Calculations on the reaction N-H* + P(NMe2)3 → N-P(NMe2)2* + HNMe2 (first ligand exchange) on β-Si3N4(0001) with 6.0 NH2 and 6.0 NH per nm² (1.50 nm² cell) with RPBE//r2SCAN+rVV10 (remark: not checked against measurements) yield an adsorption energy before reaction (negative if bound) of 0.28 eV, a reaction energy (from the separated reactants to the separated products) of 0.27 eV, a reaction energy (from the separated reactants to the adsorbed products, before desorption) of 0.44 eV and a desorption energy of the gaseous product of -0.17 eV.